orthorhombic Hf2PbSrO6 (Amm2, orthorhombic) | DFT-PBEsol | mean electron effective mass 0.74 m_e
CsTi2CP (P4mm) | DFT (LDA) | volume 23.1 Å³/atom
hexagonal La2O3 (P-3m1), -4.5% biaxial strain in the (11-20) plane, other dimensions held | DFT-PBEsol (remark: doubtful) | mean electron effective mass 1.27 m_e
ScGe2SbTe5 (P3m1), +1.2% biaxial strain in the (0001) plane | DFT (LDA) | theoretical band gap 0.27 eV